Calculated properties

compound; space group; system; theory; remark; ΔE_sub [eV]
Fe6Co5Pt; P-3m1; substitutional Ru impurity at the Fe site (Ru_{Fe}) (next to 8 Co and 6 Fe), substitution level 1/18; PET-OMat-S (machine-learned potential); -; 0.82
Fe3Ge; Pm-3m; substitutional Re impurity at the Ge site (Re_{Ge}), substitution level 1/8; PBEsol; doubtful; 1.02
Cs2SnHgBr6; Fm-3m; Sb substituting for Sn, 1 in 4; MACE-MPA-0 (machine-learned potential); -; 0.42
Cs2MnSnTe4; P-1; substitutional Bi impurity at the Mn site (Bi_{Mn}), substitution level 1/4; LDA; doubtful: it includes the strain energy of another functional's geometry; 0.73
HgZnSeTe; P-4m2; substitutional Cd impurity at the Zn site (Cd_{Zn}) (next to 4 Te), substitution level 1/8; MACE-MPA-0 (machine-learned potential); -; 0.10
RbAlPH; P6_3mc; substitutional As impurity at the P site (As_{P}), substitution level 1/18; r2SCAN+rVV10; -; 0.09
Ta2WMo2Si3; C2/c; Ti substituting for Ta, 1 in 8; LDA; doubtful: it includes the strain energy of another functional's geometry; -0.55
ordered Mg0.5Zn0.5La; P4/mmm; substitutional Y impurity at the La site (Y_{La}), substitution level 1/16; HSE06; -; 0.08